DFT results

Co$_{4}$ZnSi$_{3}$ [R3, No. 146], $\mathrm{V_{Si}}^{×}$ center, supercell size: 32 atoms, reference: pure elements / DFT-PBEsol / formation energy 3.55 eV
Rh$_{2}$Sb [Pnma, No. 62], $\mathrm{Sb_{Rh}}^{×}$ center (site 2 of 2), 24-atom cell, Rh-rich growth conditions / DFT-PBEsol / formation energy 3.81 eV
ordered PdGa$_{0.25}$Al$_{0.75}$ [R3, No. 146], $\mathrm{Ga_{Pd}}^{×}$ center (13-fold site), supercell size: 32 atoms, reference: pure elements / DFT-PBEsol (remark: doubtful) / formation energy 1.58 eV
Y4Ni2InSn4 [P-1], neutral Sn vacancy (3-fold site), 33-atom cell, from the pure elements / DFT-PBEsol / formation energy 2.98 eV
Mg$_{3}$Rh$_{3}$Bi [R$\bar{3}$m, No. 166], $\mathrm{Bi_{Mg}}^{×}$ center, supercell size: 28 atoms, reference: pure elements / DFT-r2SCAN / formation energy 1.76 eV
LiBeAs [P63mc], neutral As vacancy, 72-atom cell, from the pure elements / DFT-HSE06 (remark: doubtful: it includes the strain energy of another functional's geometry) / formation energy 4.49 eV
BSe, $\mathrm{B_{Se}}^{×}$ center in a sheet, 36-atom cell, B-rich growth conditions / WC (remark: doubtful: it includes the strain energy of another functional's geometry) / formation energy 2.49 eV
LaPd$_{2}$Al$_{2}$ [P4/nmm, No. 129], $\mathrm{La_{Al}}^{×}$ center (4-fold site), supercell size: 30 atoms, reference: pure elements / DFT-HSE06 (remark: doubtful: it includes the strain energy of another functional's geometry) / formation energy 1.37 eV
Pb4Cd3SeTe6 [P-1], neutral H interstitial, 28-atom cell, from the pure elements / optB88-vdW (remark: doubtful: it includes the strain energy of another functional's geometry) / formation energy 1.24 eV
Sc2GeSe [R-3m], neutral B interstitial, 28-atom cell, from the pure elements / DFT-PBEsol / formation energy 0.72 eV
ordered Ga$_{0.5}$Al$_{0.5}$Te$_{0.5}$Se$_{0.5}$ [P3m1, No. 156], $\mathrm{V_{Se}}^{×}$ center (site 1 of 4), supercell size: 48 atoms, reference: pure elements / PET-MAD-S 1.6+D3(BJ) (machine-learned potential) / formation energy 3.66 eV
La$_{2}$Ag$_{3}$GaAl$_{4}$ [P$\bar{4}$m2, No. 115], $\mathrm{Al_{La}}^{×}$ center, supercell size: 30 atoms, reference: pure elements / DFT-r2SCAN / formation energy 3.75 eV
Cd4HgS3Te2 [Cm], neutral Hg-on-Cd antisite (next to 3 S and 1 Te), 30-atom cell, from the pure elements / PBEsol+D3 (remark: doubtful: it includes the strain energy of another functional's geometry) / formation energy 0.51 eV
CaSeO4 [I41/a], neutral Ca vacancy, 24-atom cell, from the pure elements / DFT-PBEsol / formation energy 11.10 eV
ordered PbSe$_{0.75}$Te$_{0.25}$ [C2/m, No. 12], $\mathrm{Se_{Pb}}^{×}$ center (site 5 of 5), supercell size: 32 atoms, reference: pure elements / r2SCAN+rVV10 / formation energy 2.01 eV
Ti$_{6}$PtNiSi$_{8}$ [Pm, No. 6], $\mathrm{V_{Ti}}^{×}$ center (site 6 of 6), supercell size: 32 atoms, reference: pure elements / PET-OMat-S (machine-learned potential) / formation energy 1.92 eV
Mg$_{2}$AgGa$_{8}$ [P4/mmm, No. 123], $\mathrm{V_{Ga}}^{×}$ center (site 2 of 3), supercell size: 33 atoms, reference: pure elements / SevenNet-l3i5 (machine-learned potential) / formation energy 0.30 eV
SrCuTeO$_{6}$ [P312, No. 149], $\mathrm{V_{O}}^{×}$ center, supercell size: 27 atoms, reference: pure elements / DFT-HSE06 (remark: doubtful: it includes the strain energy of another functional's geometry) / formation energy -1.95 eV
K$_{2}$TeBr$_{4}$I$_{2}$ [C2/m, No. 12], $\mathrm{I_{Te}}^{×}$ center, supercell size: 36 atoms, reference: pure elements / r2SCAN+rVV10 / formation energy 2.38 eV
Sn$_{8}$Si$_{7}$C [P1, No. 1], $\mathrm{Sn_{Si}}^{×}$ center (site 7 of 7), supercell size: 32 atoms, reference: pure elements / rSCAN (remark: doubtful: it includes the strain energy of another functional's geometry) / formation energy 0.31 eV
Co$_{3}$Ga$_{3}$Ge [R$\bar{3}$m, No. 166], $\mathrm{V_{Ge}}^{×}$ center, supercell size: 28 atoms, reference: pure elements / PET-OMat-S (machine-learned potential) / formation energy 0.84 eV
wattersite (CrHg$_{5}$O$_{6}$), $\mathrm{V_{Hg}}^{×}$ center (site 2 of 3), supercell size: 24 atoms, reference: pure elements / DFT-HSE06 / formation energy 1.37 eV
TiNb$_{2}$WAl$_{12}$ [Cmm2, No. 35], $\mathrm{C_{i}}^{×}$ center, supercell size: 48 atoms, reference: pure elements / SevenNet-0 (machine-learned potential) / formation energy 0.69 eV
K$_{2}$NaTiOF$_{5}$ [I4mm, No. 107], $\mathrm{Na_{K}}^{×}$ center, supercell size: 30 atoms, reference: pure elements / vdW-DF3-opt2 / formation energy 0.83 eV
SnWMoS$_{6}$, $\mathrm{Sn_{S}}^{×}$ center (next to 2 Mo and 1 W) in a sheet, supercell size: 27 atoms, reference: pure elements / DFT-HSE06 (remark: doubtful: it includes the strain energy of another functional's geometry) / formation energy 2.40 eV
KLiZnTe$_{2}$ [I$\bar{4}$m2, No. 119], $\mathrm{Te_{Zn}}^{×}$ center, supercell size: 25 atoms, reference: pure elements / r2SCAN+D3(BJ) / formation energy 2.48 eV
Nb$_{2}$Mn$_{3}$Rh [P6$_{3}$/mmc, No. 194], $\mathrm{Nb_{Rh}}^{×}$ center, supercell size: 36 atoms, reference: pure elements / DFT-PBEsol / formation energy 1.63 eV
LaAuGa2 [R-3m], neutral La vacancy, 32-atom cell, from the pure elements / r2SCAN+SOC / formation energy 3.94 eV
Cd4Zn2S3Te3 [P1], neutral S vacancy (next to 3 Cd and 1 Zn), 24-atom cell, from the pure elements / r2SCAN+rVV10 / formation energy 3.42 eV
Ga$_{3}$Al$_{3}$NAs$_{5}$ [Pm, No. 6], $\mathrm{Al_{As}}^{×}$ center (site 1 of 5), supercell size: 24 atoms, reference: pure elements / PET-OMAD-S (machine-learned potential) / formation energy 2.92 eV
Y$_{3}$Al$_{2}$ [P4/mbm, No. 127], $\mathrm{V_{Y}}^{×}$ center (6-fold site), 30-atom cell, Y-rich growth conditions / DFT-r2SCAN / formation energy 3.38 eV
AlBr$_{4}$ [P$\bar{1}$, No. 2], $\mathrm{Li_{i}}^{×}$ center, supercell size: 30 atoms, reference: pure elements / DFT-PBEsol (remark: doubtful: it includes the strain energy of another functional's geometry) / formation energy -1.67 eV